{"compound": "Ta4FeP", "space_group": "#124", "method": "GGA-PBEsol", "calculated density [g/cm^3]": 14.64, "DOS(EF) [per eV per atom]": 0.89, "measured": "density = 14.45 g/cm³ (Nb4CoSi type, X-ray density, X-ray diffraction)"}
{"compound": "Cs2AgAuI4", "space_group": "#8", "method": "r2SCAN+rVV10", "calculated density [g/cm^3]": 5.32, "energy relative to competing phases [meV atom⁻¹]": 66, "E_coh [eV/atom]": 2.73}
{"compound": "CdAl2Te4", "space_group": "#121", "method": "r2SCAN+rVV10", "calculated density [g/cm^3]": 5.02, "energy relative to competing phases [meV atom⁻¹]": 16, "E_coh [eV/atom]": 3.23, "measured": "CdAl2Te4 (defect chalcopyrite or defect stannite): density = 5.1 g/cm³ (298 K)"}
{"compound": "KMg(CO3)F", "space_group": "#174", "method": "r²SCAN", "calculated density [g/cm^3]": 2.61, "energy relative to competing phases [meV atom⁻¹]": 16, "E_coh [eV/atom]": 5.24}
{"compound": "Cd2SbBF4", "space_group": "P212121", "method": "r2SCAN+rVV10", "calculated density [g/cm^3]": 4.36, "energy relative to competing phases [meV atom⁻¹]": 28, "E_coh [eV/atom]": 3.95}
{"compound": "LiScZrRu", "space_group": "#216", "method": "GGA-PBE", "calculated density [g/cm^3]": 5.75, "energy relative to competing phases [meV atom⁻¹]": 11, "E_coh [eV/atom]": 5.00, "DOS(EF) [per eV per atom]": 0.71}
{"compound": "Tb3InSb4", "space_group": "#221", "method": "r2SCAN+rVV10", "calculated density [g/cm^3]": 7.52, "energy relative to competing phases [meV atom⁻¹]": 118, "DOS(EF) [per eV per atom]": 0.28}
{"compound": "ammonia borane", "space_group": "#31", "method": "r2SCAN+rVV10", "calculated density [g/cm^3]": 0.84, "energy relative to competing phases [meV atom⁻¹]": 48, "E_coh [eV/atom]": 3.45, "measured": "density = 0.7799 g/cm³ (orthorhombic (low-temperature), 200 K, from measured cell)"}
{"compound": "YZn2Al6P8", "space_group": "#166", "method": "r²SCAN", "calculated density [g/cm^3]": 3.00, "E_coh [eV/atom]": 3.99, "DOS(EF) [per eV per atom]": 0.152}
{"compound": "antiperovskite Y3InC", "method": "r²SCAN", "calculated density [g/cm^3]": 5.49, "energy relative to competing phases [meV atom⁻¹]": -110, "E_coh [eV/atom]": 5.17, "DOS(EF) [per eV per atom]": 0.07}
{"compound": "LaAu4", "space_group": "#139", "method": "r2SCAN+rVV10", "calculated density [g/cm^3]": 14.42, "E_coh [eV/atom]": 4.50, "DOS(EF) [per eV per atom]": 0.304}
{"compound": "YInS2", "space_group": "#166", "method": "optB86b-vdW", "calculated density [g/cm^3]": 4.41, "energy relative to competing phases [meV atom⁻¹]": 27}
{"compound": "LiNbMoO6", "space_group": "R3", "method": "r²SCAN", "calculated density [g/cm^3]": 4.62, "energy relative to competing phases [meV atom⁻¹]": 32, "E_coh [eV/atom]": 5.87}
{"compound": "Ti7C", "space_group": "R3m", "method": "GGA-PBEsol", "calculated density [g/cm^3]": 4.69, "DOS(EF) [per eV per atom]": 0.74}
{"compound": "Li3Zn2Si2", "space_group": "#156", "method": "r2SCAN+rVV10", "calculated density [g/cm^3]": 2.85, "energy relative to competing phases [meV atom⁻¹]": 138, "E_coh [eV/atom]": 2.68, "DOS(EF) [per eV per atom]": 0.28}
{"compound": "PtAl", "space_group": "#187", "method": "GGA-PBE", "calculated density [g/cm^3]": 12.08, "energy relative to competing phases [meV atom⁻¹]": 237, "E_coh [eV/atom]": 5.28, "DOS(EF) [per eV per atom]": 0.25, "measured": "PtAl (P213): density = 12.8 g/cm³ (X-ray)"}
{"compound": "InGaS2", "space_group": "#8", "method": "r2SCAN+rVV10", "calculated density [g/cm^3]": 4.65, "E_coh [eV/atom]": 3.64}
{"compound": "niobium dioxyfluoride", "space_group": "#9", "method": "r2SCAN+rVV10", "calculated density [g/cm^3]": 4.35, "E_coh [eV/atom]": 6.39, "measured": "NbO2F (Pm-3m): density = 4 g/cm³"}
{"compound": "LaIrSe", "space_group": "P4/nmm", "method": "r²SCAN", "calculated density [g/cm^3]": 9.43, "E_coh [eV/atom]": 5.64, "DOS(EF) [per eV per atom]": 0.429}
{"compound": "KH2Cl3", "space_group": "P21", "method": "r2SCAN+rVV10", "calculated density [g/cm^3]": 1.85, "energy relative to competing phases [meV atom⁻¹]": 35, "E_coh [eV/atom]": 2.76}
{"compound": "Sc2O2Se", "space_group": "#194", "method": "r²SCAN", "calculated density [g/cm^3]": 4.66, "energy relative to competing phases [meV atom⁻¹]": 0, "E_coh [eV/atom]": 6.48}
{"compound": "BaPt2B2", "space_group": "#139", "method": "r²SCAN", "calculated density [g/cm^3]": 10.27, "energy relative to competing phases [meV atom⁻¹]": 232, "E_coh [eV/atom]": 5.58, "DOS(EF) [per eV per atom]": 0.26}
{"compound": "CaCuSb", "space_group": "#189", "method": "r²SCAN", "calculated density [g/cm^3]": 5.64, "energy relative to competing phases [meV atom⁻¹]": 101, "E_coh [eV/atom]": 3.53, "DOS(EF) [per eV per atom]": 0.01}
{"compound": "LaCoBeSi2", "space_group": "I-4m2", "method": "r²SCAN", "calculated density [g/cm^3]": 5.41, "E_coh [eV/atom]": 4.89, "DOS(EF) [per eV per atom]": 0.374}